Computed values

DFT-r2SCAN gives the (001) face of zinc diarsenide in P4₃2₁2, tetragonal (14.5 Å thick film) an ionization potential of 4.9 eV. DFT-HSE06 gives Mg2Pb3Se3Te2 in Imm2 a median energy of the optical transitions of 3.219 eV. DFT-r2SCAN gives the (100) face of CoIr₂Mo in I4/mmm, tetragonal (7.6 Å thick film) a magnetic moment of 0.5 μB/atom. SevenNet-l3i5 (machine-learned potential) gives the (010) face of ZnNi₂Sc₂ in Immm, orthorhombic (10.2 Å thick film) a surface energy of 1.4 J/m2. r²SCAN+D3(BJ) predicts that W replacing Sc (12-fold site) in Pd₄Sc₅Si₆ in C2/m, monoclinic (sublattice concentration 1/10) has a density of states within about 0.4 eV of the Fermi level of 0.373 states/eV per atom. AK13 gives a neutral Te interstitial in MgCd4Zn2Te7 in Imm2 (28-atom cell) a theoretical widest gap near the Fermi level of 1.431 eV and a theoretical gap between filled and empty levels of 1.431 eV. HSE12s predicts that the (001) surface of CaMgGe in P4/nmm (14.6 Å film) (remark: doubtful: it includes the strain energy of another functional's geometry) has a surface energy of 0.5 J/m2. SevenNet-0 (machine-learned potential) predicts that SrHOBr in P6₃mc, hexagonal (remark: without LO-TO splitting) has a highest zone-center phonon of 3642 cm-1. PBEsol+D3(BJ) predicts that Ga₄AlNP₄ in Cm, monoclinic (remark: doubtful: it includes the strain energy of another functional's geometry) has an energy of mixing from Ga5NP4 and Al5NP4 in the Imm2 structure of -10.97 meV/atom. DFT-PBEsol gives Ti2MoWAg6Al6 in Fmmm a density of 7.731 g/cm³, a mean distance to the nearest neighbour of 2.745 Å, a lattice constant a of 7.976 Å, a lattice constant b of 8.211 Å, a lattice constant c of 15.54 Å and a mean distance from Mo to its 12 nearest neighbours of 2.803 Å. DFT-HSE06 predicts that the neutral Al vacancy (site 3 of 3) in Al₄Ga₃MgBa₂ in P-4m2, tetragonal (30-atom cell, chemical potentials of the pure elements) (remark: doubtful: it includes the strain energy of another functional's geometry) has a formation energy of 0.7 eV. AM05 gives Pd₂WHfSi₂ in Pmn2₁, orthorhombic (remark: doubtful: it includes the strain energy of another functional's geometry) an energy of mixing from WPdSi and HfPdSi in the Pnma structure of -9.778 meV/atom. DFT-PBEsol predicts that the (11-20) face of Hf₄C₂AsS in P-6m2, hexagonal (8.4 Å thick film) has a surface energy of 2.5 J/m2. DFT-HSE06 gives the (001) surface of Ti3Rh2Pt2 in C2/m (12.6 Å film) (remark: doubtful: it includes the strain energy of another functional's geometry) a surface energy of 2.1 J/m2. DFT-r2SCAN predicts that the (100) face of GaCuSr₂O₃S in P4/nmm, tetragonal (7.7 Å thick film) has a mean distance to the nearest neighbour of 2.129 Å, a distance between the film's outermost nuclei of 6.438 Å and a shortest distance between two atoms of 1.821 Å. DFT-PBEsol gives SnGe₂ in Imma, orthorhombic a volume of 27 Å³/atom.